Computed values

crystal	symmetry	functional	formation enthalpy [eV/atom]
LaPd3B	P4mm	DFT-r2SCAN	-0.7
α-NiAs2	-	DFT-r2SCAN	-0.3
C12H16ClN3O2S	P-1	r2SCAN+rVV10	-0.2
Al1 Ir4 Mg1 Sc2	P4/mmm	DFT-r2SCAN	-0.9
CsZn2PuBr8	R-3	r2SCAN+U	-1.5
In1 Mg3 Sc1	R3m	DFT-r2SCAN	-0.1
Ce1 Cu2 La1 O2 Te2	P4mm	DFT-r2SCAN	-2.0
Pd1 Sm1 Tl1	P-62m	DFT-r2SCAN	-0.7
Pt1 Si1 Zr1	Pnma	DFT-r2SCAN	-1.2
Eu1 O8 P2 Ru1	C2/m	DFT-r2SCAN	-2.4
Br2 F4 Hg1 Ru1	C2/m	r2SCAN+rVV10	-1.4
Co3Si2	P-3m1	DFT-r2SCAN	-0.3